Computed values

compound  case  method  remark  nuclear quadrupole coupling constant C_Q of ¹⁷O [MHz]
amorphous InGaZnO4  O atom (bonded to 2 Ga and 1 Zn; to 1 Ga and 3 Zn without the defect; 2.66 Å from the defect) at interstitial H (charge -1; as H on metal; nearest metals Ga at 1.6 Å, Zn at 1.7 Å, In at 2.9 Å, Zn at 3.0 Å and Zn at 3.5 Å)  HSE06 on r2SCAN geometries  such values missed their lab check; a learned potential made the glass; usually not the lowest form at this charge; includes a lasting rearrangement of the glass  5.73